Calculated properties

Calculations on WTaKO6 (No. 46) with r2SCAN meta-GGA yield a hole polaron level depth (ε_pol − E_VBM) of 2.38 eV and a hole self-trapping energy of 0.917 eV.

Calculations on CdYCsSe3 (No. 63) with r2SCAN meta-GGA yield a hole polaron level depth (ε_pol − E_VBM) of 1.18 eV and a hole self-trapping energy of 0.201 eV.